According to PBEsol+DMFT, CaFe4Sb12 skutterudite has a highest long-lived on-site d-electron moment in the paramagnetic (PM) phase of 0.547 μB and a maximum equal-time d-shell moment of 1.696 μB.

At the PBEsol+DMFT level, Mg incorporated on the Ca sublattice in tetragonal SrCaNb2O6 in I-42m (1/4 substitution) shows a highest long-lived on-site d-electron moment in the paramagnetic (PM) phase of 0.245 μB and a maximum equal-time d-shell moment of 1.499 μB.

At the PBEsol+DMFT level, Si substituting for As (site 2 of 3) in La2VRh3As4 in C222 (1 in 12) shows a highest long-lived on-site d-electron moment in the paramagnetic (PM) phase of 1.757 μB and a maximum equal-time d-shell moment of 2.504 μB.

At the PBEsol+DMFT level, tetragonal Fe15GaAl4 in P4/mmm shows a highest long-lived on-site d-electron moment in the paramagnetic (PM) phase of 1.751 μB and a maximum equal-time d-shell moment of 2.307 μB.

According to PBEsol+DMFT, the orthorhombic Pt3Ni2Al(010) surface in Cmmm (11.6 Å thin film) has a highest long-lived on-site d-electron moment in the paramagnetic (PM) phase of 0.718 μB, a maximum equal-time d-shell moment of 1.062 μB and a quasi-particle mass in units of the bare band mass of 2.040.

At the PBEsol+DMFT level, the (110) surface of PdNiIn2 in Fm-3m (4.5 Å film) shows a highest long-lived on-site d-electron moment in the paramagnetic (PM) phase of 0.162 μB, a maximum equal-time d-shell moment of 0.969 μB and a quasi-particle mass in units of the bare band mass of 1.337.

At the PBEsol+DMFT level, Zn incorporated on the Al sublattice in cubic Ni7Al in Fm-3m (1/4 substitution) shows a highest long-lived on-site d-electron moment in the paramagnetic (PM) phase of 0.234 μB and a maximum equal-time d-shell moment of 1.051 μB.

According to PBEsol+DMFT, a neutral Ag vacancy in CoNi2AgAl4 in P4/mmm (32-atom cell) has a highest long-lived on-site d-electron moment in the paramagnetic (PM) phase of 0.372 μB and a maximum equal-time d-shell moment of 1.347 μB.

According to PBEsol+DMFT, the wolframite-type FeVO4(001) surface in P2/c (7.1 Å thin film) (remark: not the ground state) has a highest long-lived on-site d-electron moment in the paramagnetic (PM) phase of 4.588 μB and a maximum equal-time d-shell moment of 4.632 μB.

According to PBEsol+DMFT, tetragonal Ni4Ag5 in I4/mmm has a highest long-lived on-site d-electron moment in the paramagnetic (PM) phase of 0.405 μB, a maximum equal-time d-shell moment of 1.014 μB and a quasi-particle mass in units of the bare band mass of 2.718.

At the PBEsol+DMFT level, the monoclinic V3PtN(100) surface in C2/m (4.4 Å thin film) shows a highest long-lived on-site d-electron moment in the paramagnetic (PM) phase of 0.470 μB, a maximum equal-time d-shell moment of 2.039 μB and a quasi-particle mass in units of the bare band mass of 1.383.

According to PBEsol+DMFT, the rhombohedral Cr2TaNbC4(11-20) surface in R-3m (4.6 Å thin film) has a highest long-lived on-site d-electron moment in the paramagnetic (PM) phase of 0.783 μB, a maximum equal-time d-shell moment of 2.022 μB and a quasi-particle mass in units of the bare band mass of 1.410.